First-principles data

ZrV2O6H2, neutral H vacancy in a sheet, 33-atom cell; PBE (remark: doubtful); electron affinity: 4.75 eV
PbFCl-type BaFI, (100) slab, 9.2 Å thick layer; PBE+D3(BJ); electron affinity: 1.48 eV
HfZrS4, neutral Hf-on-Zr antisite in a sheet, 36-atom cell; PBE; electron affinity: 5.23 eV
pyrite-type SnO$_2$ [Pa$\bar{3}$, No. 205], (001) slab, 5.1 Å thick layer; PBEsol; electron affinity: 6.19 eV; vs experiment: SnO2 (P42/mnm): electron affinity 4.45 eV
In3GaTeSe3 [Cm], sheet, 2 layers; HSE06@PBE (remark: doubtful); electron affinity: 4.37 eV
hexagonal BN [P$\bar{6}$m2, No. 187], 2D sheet, 1 monolayer; rev-vdW-DF2 (remark: doubtful: differences from other cells or methods may come from unequal k-meshes, smearings or other settings); electron affinity: 1.68 eV; vs experiment: BN (cubic, F-43m): electron affinity -0.3 eV
Sb$_2$S$_3$, 2D sheet, -0.5% in-plane biaxial strain; HSEsol; electron affinity: 4.97 eV
Al$_2$O$_3$, thin film exposing the (100) face, slab thickness of about 12 Å; HSE06@PBE; electron affinity: 2.07 eV
tetragonal TiVO$_4$ [I$\bar{4}$m2, No. 119], (100) slab, 3.8 Å thick layer; r²SCAN; electron affinity: 4.72 eV
hexagonal Rb$_3$Bi [P6$_3$/mmc, No. 194], (0001) slab, 11.6 Å thick layer; PBE; electron affinity: 2.10 eV
Na$_2$HgO$_2$, thin film exposing the (110) face, roughly 7 Å in thickness, outermost Hg sites occupied by Pb; HSE06; electron affinity: 2.80 eV
rhombohedral Na$_2$ClBr [R$\bar{3}$m, No. 166], (11$\bar{2}$0) slab, 15.9 Å thick layer; HSE06@PBE; electron affinity: 1.64 eV